Within r2SCAN meta-GGA, Au3InSc4 (Im-3m, No. 229) is found to have an average volume per atom of 20 Å³ per atom.